* monoclinic strontium manganite (SrMnO₃) in C2/c, No. 15: r²SCAN+U Bader partial charge averaged over Sr sites 1.67 e, Bader partial charge averaged over Mn sites 1.90 e, Bader partial charge averaged over O sites -1.19 e
* LuNpO4 in P4/mmm: HSE theoretical Eg (direct) 2.52 eV
* monoclinic Ba₆As₂NS in P2₁/c, No. 14: r²SCAN+rVV10 Js 0.033 T, spin polarization at the Fermi level 89 %
* orthorhombic Tm₂Cu₂O₅ in Pna2₁, No. 33: r²SCAN+U net moment of the non-4f electrons 0.00 μB per formula unit